Simulation summary

formula  space group  case  theory  mean atomic volume [A^3/atom]
ordered Ba0.5Sr0.5F2  P4/nmm  +1% biaxial strain parallel to (001)  DFT-LDA  16.8